With r2SCAN, we obtain for La4Al3O10 (space group I4/mmm, no. 139) an elongation of the equilibrium shape of 1, a flatness of the equilibrium shape of 1.32, a mean surface energy of the equilibrium shape of 1.22 J/m², a formation energy of a 5 nm particle of -3.406 eV per atom, a sphericity of the equilibrium shape of 0.92 and a share of the equilibrium shape on {001} of 29 %.

With r2SCAN, we obtain for CrAl2C2 (space group I-42d, no. 122) (nonmagnetic calculation) a density of 3.91 g/cm³, a cohesive energy of 5.03 eV/atom and a states at Fermi level of 0.386 per eV per atom.

Calculations on the (0001) In2ZrSe2 surface (space group P-3m1, no. 164) with r²SCAN+rVV10 yield a surface energy of 0.34 J/m².

With r²SCAN+U, we obtain for Ba16LaCu7TaTe7O48 (space group Cmmm, no. 65) a density of 6.85 g/cm³ and an energy above competing phases of 28 meV/atom.